DFT results

Formula & Space group & Functional & Remark & Ni$_2$AlB$_2$–Mo$_2$AlB$_2$ mixing energy (Cmmm endmembers as reference) [meV/atom] \\
\hline
NiMo$_3$Al$_2$B$_4$ & #8 & vdW-DF & doubtful: it includes the strain energy of another functional's geometry & 51.98 \\